{"compound": "Zn3InAlTe6", "space_group": "R3", "method": "PBEsol", "calculated smallest valence-to-conduction band gap at the same k-point [eV]": 1.071}
{"compound": "wurtzite HgS", "space_group": "P63mc", "measured": "HgS (α (cinnabar, hexagonal), P3121): band gap 2.0 eV", "method": "PBE0", "calculated smallest valence-to-conduction band gap at the same k-point [eV]": 1.066}